First-principles data

* Cd8IrCu3 (Pm-3m, cubic): optB88-vdW incompressibility 79 GPa
* Ga4AlCu3Ca2 (P-4m2, tetragonal): GGA-PBEsol formation energy -0.35 eV atom⁻¹